{"compound": "Pt8Ni intermetallic", "space_group": "I4/mmm", "system": "(100) surface, 8.2 Å film", "method": "DFT-HSE06", "remark": "doubtful", "work function [eV]": 4.91}
{"compound": "cesium vanadium chloride (CsVCl6)", "space_group": "F-43m", "system": "(110) surface, 14.2 Å film", "method": "HISS", "calculated band gap [eV]": 2.54}
{"compound": "In8Se7S", "space_group": "R3m", "method": "r2SCAN+D3(BJ)", "volume [Å³/atom]": 29.3}
{"compound": "BaMn2Bi2 intermetallic", "space_group": "I4/mmm", "system": "(101) surface, 8.6 Å film", "method": "DFT-r2SCAN", "remark": "not the ground state", "density of states within about 0.2 eV of the Fermi level [states/eV per atom]": 0.356, "spin polarisation near the Fermi level [%]": -40.50, "largest spin moment on one atom [μB]": 4.569}